{"compound": "an O vacancy with added 2 F near the interface of orthorhombic Hf0.5Zr0.5O2(100) on amorphous SiO2", "system": "0.3 Å into the orthorhombic Hf0.5Zr0.5O2 from interface 1", "method": "HSE06", "remark": "one site in one model; not checked against measurements", "binding energy (positive if bound) relative to 2 separate atoms of interstitial F 5.9 Å into the amorphous SiO2 (Fermi level at mid-gap of orthorhombic Hf0.5Zr0.5O2) [eV]": 4.30, "binding energy (positive if bound) relative to 2 separate atoms of interstitial F 5.9 Å into the amorphous SiO2 (Fermi level at the CBM of orthorhombic Hf0.5Zr0.5O2) [eV]": -0.18}